Calculated properties

| Crystal | Symmetry | Case | Method | Result |
|---|---|---|---|---|
| BCu2GaSe4 | I-4 | - | PBEsol+D3(BJ) | mh* (harmonic average over directions) 0.395 m_e |
| Cd3Mg2S5 | R-3m | - | PET-OMAD-S+D3(BJ) (machine-learned potential) | mean atomic volume 18.2 Å³ per atom |
| Ag8CuNi | Cmmm | +3% biaxial strain in the (001) plane, other dimensions held | PBEsol | electronic density of states near the Fermi level (within about 0.2 eV) 0.323 states/eV per atom; energy relative to the unstrained structure 21.27 meV/atom; average in-plane normal stress (+ tensile, − compressive) 6.758 GPa |
| Be2Cd2S3Se | Amm2 | - | r2SCAN | maximum first-shell S–neighbour separation r_max 2.175 Å |
| CaPd2Y | P4/mmm | - | PBEsol | stiffness matrix element C13 47.28 GPa; stiffness matrix element C33 109.7 GPa; stiffness matrix element C44 28.51 GPa; ν_VRH 0.309; polycrystalline longitudinal elastic wave velocity vl 4.068 km s⁻¹; polycrystalline shear wave velocity 2.137 km s⁻¹ |
| B2CuFe | Imm2 | - | r2SCAN | bulk modulus B 211 GPa |
| CaLa2O6Sn | R3 | - | PBEsol | lowest optical-branch frequency at the BZ center (negative for an imaginary mode) 102.3 cm-1; mean high-frequency relative permittivity 4.500; orientationally averaged refractive index in the long-wavelength limit 2.121; extraordinary minus ordinary refractive index -0.071 |
| AuInTe4 | C2/m | -3% biaxial strain in the (001) plane | v2-sregTM | electronic density of states near the Fermi level (within about 0.2 eV) 0.436 states/eV per atom |